Computed values

Calculations on an O atom (bonded to O, and to 2 Ga of the surface) of intact adsorbed O3 on bare GaAs (110) substrate (at a coverage of 0.74/nm²) with r2SCAN+rVV10 (remark: at best metastable, as a reacted form is lower; a bond of the surface opens) yield an O-O bond distance of 1.50 Å, a shortest adsorbate–surface O–Ga distance of 1.93 Å, a longest O–Ga(surf) bond length of 2.08 Å and a perpendicular height above the outermost heavy atom of the adsorbate-free substrate of -1.0 Å.